DFT results

In at the Σ17 (410)[001] symmetric tilt grain boundary in fcc Cu, substituting on the most compressed Cu site, one solute atom per 0.79 nm² by r2SCAN (remark: this method missed its lab check) → segregation energy from a substitutional site in bulk Cu (negative if bound) 0.38 eV